First-principles data

La2HfZrPt2 (Ibam), (001) surface, 7.0 Å film | optB88-vdW | DOS near EF (about ±0.2 eV) 1.209 states/eV per atom
rhombohedral sodium lithium tin bromide (NaLiSn₂Br₆) (R3, no. 146), neutral Li on the Sn site (site 1 of 2), periodic cell with 30 atoms | r2SCAN (remark: doubtful: the moment doesn't fit the electron count, so bands are partly filled on this k-mesh) | net spin magnetisation per cell 0.778 Bohr magnetons | max. atomic spin moment ms 0.207 Bohr magnetons
tetragonal indium gallium aluminum antimonide (In₂GaAlSb₄) (P4̄m2, no. 115), Cd atom occupying an In lattice site (site 2 of 3), 1 in every 8 substituted | HSE06 (remark: doubtful) | net spin magnetisation per cell 0.000 Bohr magnetons | max. atomic spin moment ms 0.000 Bohr magnetons
ScAuGa (P63/mmc), (11-20) surface, 8.8 Å film | HSE06 | computed band gap 0.00 eV
tetragonal barium lanthanum iron oxide (BaLaFeO₄) (I4mm, no. 107), (100) face, slab thickness = 3.8 Å | HSE06 | VBM depth below vacuum 5.33 eV
stannite Ag₂CdGeSe₄, Zn atom occupying an Ag lattice site, 1 in every 8 substituted | r2SCAN | cell length a 5.940 angstrom | lattice parameter c 11.97 angstrom | average bond length at the dopant site (4 nearest neighbors) 2.484 angstrom | relative change in volume per atom -0.160 %
hexagonal niobium gold carbide (Nb₂AuC) (P6₃/mmc, no. 194), N atom occupying a C lattice site, 1 in every 8 substituted | r2SCAN | DOS near EF (about ±0.4 eV) 0.503 states/eV per atom
rhombohedral sodium silver chloride (Na₄AgCl₅) (R3̄m, no. 166), (112̄0) face, slab thickness = 4.0 Å | PBEsol | VBM depth below vacuum 5.59 eV
monoclinic Pd-Au compound Pd₃Au₈ (100) surface (C2/m, no. 12), slab thickness = 8.6 Å | r2SCAN | surface energy per unit area 1.33 J/m²
CaPd2In7 (I4/mmm), (100) surface, 4.6 Å film | rev-vdW-DF2 | work function 4.07 eV
rhombohedral Pt-Sn compound Pt₂Sn₃ (101̄1) surface (R3̄c, no. 167), slab thickness = 11.1 Å | r2SCAN (remark: doubtful) | DOS near EF (about ±0.2 eV) 0.503 states/eV per atom
tetragonal KFeFCl₂ (P4/mmm, no. 123) | MS0 | max. atomic spin moment ms 3.603 Bohr magnetons
Ba2Pd3AgSb4 (P-4m2), neutral Ag interstitial, 30-atom cell | optB88-vdW | DOS near EF (about ±0.4 eV) 0.418 states/eV per atom
Ag3Al (C2/m), (100) surface, 8.0 Å film | r2SCAN+SOC | computed band gap 0.00 eV
tetragonal Ca-Zn-In compound Ca₂Zn₇In (P4̄m2, no. 115) | LDA+SOC | DOS near EF (about ±0.4 eV) 0.452 states/eV per atom
orthorhombic In₂PSb (Ima2, no. 46) | PBEsol | minimum optical phonon frequency ω_min at the Γ point (imaginary modes negative) 30.08 cm⁻¹
orthorhombic potassium silver vanadium selenide (K₂AgVSe₄) (Fddd, no. 70), (100) face, slab thickness = 7.3 Å | r2SCAN+D3(BJ)-ATM | magnetic moment 0.10 μB per atom
tetragonal lanthanum gold zinc germanide (LaAuZn₂Ge) (I4mm, no. 107) | PBEsol | DOS near EF (about ±0.2 eV) 0.410 states/eV per atom | GH 37.91 GPa | Young's modulus (Voigt–Reuss–Hill average) 100.1 GPa | stiffness matrix element C11 145.6 GPa | stiffness matrix element C12 51.97 GPa | stiffness matrix element C13 78.76 GPa
monoclinic iron cobalt arsenide (FeCoAs₄) (P2/m, no. 10), Pb atom occupying an As lattice site (next to 1 As, 2 Co and 1 Fe), 1 in every 16 substituted | r2SCAN (remark: doubtful) | spin polarization near the Fermi level -5.77 % | net spin magnetisation per cell 3.005 Bohr magnetons | max. atomic spin moment ms 1.964 Bohr magnetons
zincite (zinc oxide), Te atom occupying a Zn lattice site, 1 in every 18 substituted | HSE06 | cell length a 3.279 angstrom | lattice parameter c 5.320 angstrom | average bond length at the dopant site (4 nearest neighbors) 2.324 angstrom | relative change in volume per atom 3.482 %
trigonal Ti₂HfCN₂ (P3̄m1, no. 164) | r2SCAN | DOS near EF (about ±0.4 eV) 0.329 states/eV per atom
cubic Y-Hf-Co compound YHfCo₄ (F4̄3m, no. 216), Lu atom occupying an Y lattice site, 1 in every 4 substituted | r2SCAN | cell length a 7.002 angstrom | average bond length at the dopant site (16 nearest neighbors) 2.917 angstrom | relative change in volume per atom -0.600 %
Cu3SbSe4 (P-43m), As substituting for Sb, 1 in 4 | r2SCAN+SOC | DOS near EF (about ±0.4 eV) 0.414 states/eV per atom
monoclinic Ta-Rh compound TaRh (P2/m, no. 10) | r2SCAN | DOS near EF (about ±0.2 eV) 0.894 states/eV per atom